Crystal; Space group; System; Functional; Result; observed
MoW5; Cmmm; -; DFT-PBEsol; DOS near EF (about ±0.4 eV) 0.496 states/eV per atom; -
rock salt magnesium oxide; -; (110) surface plane, 6.0 Å film; HSE06@PBE; calculated energy gap 3.56 eV; bulk MgO (rock-salt, Fm-3m): band gap 8.0 eV (approximate value)